Calculated properties

hexagonal Ti6FeSb2 (space group P-62m) by r²SCAN → L* 76, redness (a*) 3, CIELAB yellow-blue coordinate b* 1, CIELAB chroma 3
orthorhombic Sc5Bi3 (space group Pnma) by r²SCAN → logarithmic derivative of the magnetic moment with respect to volume 3.51, inverse volume compressibility 68.5 GPa
V2N (space group Pbcn) by r²SCAN → mean Bader atomic volume of vanadium 10.7 Å^3, mean Bader atomic volume of nitrogen 9.5 Å^3
monoclinic Mn2Pd8Sb (space group C2/m) by r²SCAN → formation energy -0.39 eV per atom
tetragonal Pb2Cu(OH)2Cl3 (space group I41/acd) by r2SCAN+rVV10 → calculated band gap 2.01 eV
monoclinic (NH4)2HPO3·H2O (space group P21/c) by r2SCAN+rVV10 → calculated band gap 6.01 eV
monoclinic Ni3RhGe4 (space group Pm) by r²SCAN → bulk resistivity times mean free path along the axis where the product is largest 34.2 ×10⁻¹⁶ Ω m²
triclinic CsSrTiBr6 (space group P1) by HSE06 → calculated minimum direct energy gap 2.66 eV
Hf6Co7Al16 (space group Fm-3m) by r²SCAN → density of states at the Fermi level 0.56 per eV per atom
rhombohedral SrTh(CN2)3 (space group R3) by r2SCAN shifted to the HSE06 gap → static index of refraction (electronic only) 1.83, high-frequency dielectric constant 3.36, n(589 nm) 1.88, long-wavelength birefringence 0.478, Δn at 589 nm 0.529, constringence 24
triclinic C15H16N2O3 (space group P-1) by r2SCAN+rVV10 shifted to the HSE06 gap → static index of refraction (electronic only) 1.74, high-frequency dielectric constant 3.03, n(589 nm) 1.78, long-wavelength birefringence 0.273, Δn at 589 nm 0.317, constringence 23
NbCrB4 (space group Immm) by r²SCAN → interband contribution to ε_2 at 3 eV 13, interband contribution to ε_2 at 5 eV 9.6
Ca3Au2Si3 (space group Cmcm) by r²SCAN → bulk resistivity times mean free path along the axis where the product is largest 96.3 ×10⁻¹⁶ Ω m²
cubic Ba4Cu3O6Se (space group Im-3m) by r²SCAN → EFG tensor eigenvalue V_zz for Se 0.00 ×10²¹ V/m²
monoclinic Na3Pr2TmSe6 (space group C2/m) by r2SCAN+rVV10 → volume 26.4 A^3/atom
tetragonal lanthanum niobate (LaNbO4) (space group I41/amd) by r²SCAN → E(VB) − E(VB−1) 0.00 eV
orthorhombic thallium tetrachlorogallate (TlGaCl4) (space group Pnma) by r2SCAN+rVV10 → effective electron mass in the b direction 0.66 m0, conduction-band effective mass along c 2.3 m0, electron effective mass along a 3.5 m0
orthorhombic SrYAu2Ga4 (space group Amm2) by r²SCAN → real part of the relative permittivity at 633 nm -1.3, imaginary part of the dielectric function at 633 nm 22
CaAuIn4 (space group Pmma) by r²SCAN → volume 25.1 A^3/atom
Mg3Ni3MnO8 (space group R-3m) by r2SCAN+U → conduction-band effective mass 2.40 m0
triclinic Ag2HP3O9 (space group P-1) by r²SCAN → volume 12.2 A^3/atom
cubic Sr2GaTiO6 (space group Fm-3m) by HSE06 → calculated energy gap for one spin direction 5.29 eV
LaMg2SnN (space group P4/mmm) by r²SCAN → interband contribution to ε_2 at 3 eV 15, interband contribution to ε_2 at 5 eV 8.3
monoclinic Hg(AsF6)Cl (space group C2) by r²SCAN → chlorine 3p occupation number per atom 5.4, occupied Cl 3p band center relative to the valence band maximum -0.98 eV, fluorine 2p occupation number per atom 5.6, occupied F 2p band center relative to the valence band maximum -2.86 eV